{"formula": "Sc₃Cu₄Si₄", "sg": "Immm, No. 71", "case": "r2SCAN-relaxed structure, a < b < c", "xc": "HSE06 + Boltzmann transport with a constant relaxation time", "remark": "the same calculation in r2SCAN missed its lab check on Hall coefficients for a constant mean free path; a component's sign depends on the scattering that is assumed; so anisotropic that a polycrystal's value can lie far from the mean", "ordinary weak-field Hall coefficient at 295 K (negative if electron-like) (field along a) [×10⁻¹⁰ m³/C]": 5.55, "ordinary weak-field Hall coefficient at 295 K (negative if electron-like) (field along b) [×10⁻¹⁰ m³/C]": -0.914, "ordinary weak-field Hall coefficient at 295 K (negative if electron-like) (field along c) [×10⁻¹⁰ m³/C]": 10.0, "ordinary weak-field Hall coefficient at 295 K (negative if electron-like) (averaged over directions) [×10⁻¹⁰ m³/C]": 4.88}
{"formula": "MoSi2-type Ti2Pd", "sg": "I4/mmm", "xc": "RPBE + Boltzmann transport with electron-phonon scattering", "remark": "the same calculation in r2SCAN missed its lab check on Hall coefficients for a constant mean free path", "ordinary weak-field Hall coefficient at 295 K (negative if electron-like) (field along a) [×10⁻¹⁰ m³/C]": 1.14, "ordinary weak-field Hall coefficient at 295 K (negative if electron-like) (field along c) [×10⁻¹⁰ m³/C]": -1.48, "ordinary weak-field Hall coefficient at 295 K (negative if electron-like) (averaged over directions) [×10⁻¹⁰ m³/C]": 0.267, "phonon-limited Hall mobility at 295 K (from the means over directions) [cm²/(V s)]": 1.6}